Simulation summary

Ta_Ti substitutional defect at the coherent heterointerface of C54 TiSi₂(001) and α-quartz SiO₂(0001) (O-terminated), lowest-energy site, 1 solute per 0.59 nm², 1:1 surface-cell match, 0.1° rotation, SiO₂ strained -2.9% and -3.4%, a < b < c setting
functional: DFT (r2SCAN)
remark: an idealized interface, with no sites tried inside the SiO2
minimum Ta-Si distance from the solute: 2.58 Å
minimum Ta-Ti distance from the solute: 3.20 Å
net atomic charge of the Ta solute (Bader): 0.88 e
Voronoi volume of the Ta solute: 14.4 Å3